Calculated properties

Within rev-vdW-DF2, a layer of atomic H on the (10-10) facet of Ru (hydrogen coverage 10.1 nm⁻²) (remark: this method missed its lab check on pure metals) is found to have a mean adsorption energy per adsorbed H atom w.r.t. ½ H2 in the gas phase, negative if exothermic of -0.56 eV.